First-principles data

r2SCAN+U+rVV10 gives the Cs2MnCl6(111) surface [No. 225] a γ_surf of 0.17 J m⁻².

r2SCAN+D4 gives the (001) surface of Ag2HgGeTe4 [I-4] (remark: may be polar) a γ_surf of 0.38 J m⁻².

DFT (r2SCAN) gives the (01-15) surface of Mn4CuZnGa2 [R-3m] (remark: perhaps lowered by a distortion) a γ_surf of 1.40 J m⁻².

DFT (r2SCAN) predicts that the LaNb2O6(110) surface [No. 62] has a γ_surf of 1.08 J m⁻².

DFT (r2SCAN) gives the Zr12Nb3Ni15In10Bi5(114) surface [No. 5] (treated as non-magnetic) a γ_surf of 1.67 J m⁻².

DFT (r2SCAN) gives the K5Ag6TbCu2F32(101) surface [No. 3] (remark: may be polar) a γ_surf of 0.35 J m⁻².

DFT (r2SCAN) predicts that the (001) surface of Ir4GaAl2 [I4/mmm] has a γ_surf of 2.14 J m⁻².

r2SCAN+rVV10 gives the As2Se2S(201) surface [No. 12] a γ_surf of 0.20 J m⁻².

DFT (r2SCAN) gives the TcAlC2(0001) surface [No. 194] a γ_surf of 2.55 J m⁻².

DFT (r2SCAN) gives the BaMn2P2(001) surface [No. 139] (terminated at a different atomic plane) (remark: may be polar) a γ_surf of 1.32 J m⁻².

DFT (r2SCAN) gives the TiGeSi(010) surface [No. 63] a γ_surf of 1.16 J m⁻².

r2SCAN+rVV10 gives the C2SO4F4(10-2) surface [No. 14] a γ_surf of 0.12 J m⁻².